- ordered Mg0.75Zn0.25O (P3m1): HSE06@PBE calculated Eg (direct) 3.828 eV
- CsICl2 (R-3m), (11-20) surface plane, 6.0 Å film: HSE06@PBE calculated Eg (direct) 3.679 eV
- wurtzite SiC, (10-10) surface plane, 5.4 Å film, hydrogen-capped: GGA-PBE calculated Eg (direct) 3.485 eV; vs lab value: bulk SiC (3C, F-43m): smallest direct gap = 5.8 eV (X5v-X1c critical point transition, assigned with band calculation, reflectivity)
- SnBiSbTe4 (R3m): DFT-LDA (remark: doubtful: the gap is so narrow that the bands may be crossed or inverted) calculated Eg (direct) 0.114 eV
- ordered WSe1.5S0.5 (Cm): HSE06@PBE calculated Eg (direct) 1.925 eV
- HfZrS2Se2 (C2/m), 2D form, 1 layer: HSE06@PBE calculated Eg (direct) 1.444 eV
- NaYF4, (11-20) surface slab, about 8 Å thick ({110} on the underlying cubic axes), with Tl for the outermost Y: HSEsol calculated Eg (direct) 5.671 eV
- SnO (Pmn21), sheet, 1 layer: PBE+D3(BJ) calculated Eg (direct) 2.836 eV; vs lab value: bulk SnO (P4/nmm): smallest direct gap = 2.27 eV